First-principles data

| Formula | Symmetry | Theory | Result |
|---|---|---|---|
| cubic Co16 Fe1 Mn7 Si8 | Fm-3m, #225 | r²SCAN | modulus of elasticity in shear 127 GPa; Young's modulus (Y) 323 GPa |
| CdBr2Cl3 | P1 | r²SCAN+rVV10 | bulk modulus B0 16 GPa |
| monoclinic O2 Sn1 V1 | P2_1/c, #14 | r²SCAN+U+rVV10 | mean atomic volume 15.1 Å³ per atom |
| orthorhombic Ca1 Nb3 O6 | Immm, #71 | r²SCAN | largest atomic magnetic moment 0.18 Bohr magnetons; magnetization 0.00 T; energy by which FM order is favored over the best competing order -9 meV per magnetic atom |
| orthorhombic Cr3 Si4 Y2 | Cmcm, #63 | r²SCAN | modulus of elasticity in shear 72 GPa; Young's modulus (Y) 174 GPa |
| orthorhombic Ba1 C2 W1 | Pbca, #61 | r²SCAN+rVV10 | mean atomic volume 18.8 Å³ per atom |
| rhombohedral Co1 Ni1 O3 | R-3, #148 | r²SCAN+U+rVV10 | computed energy band gap 0.00 eV |
| Ni3Pd5Ag | I4mm | GGA-PBEsol | modulus of elasticity in shear 67 GPa; Young's modulus (Y) 181 GPa |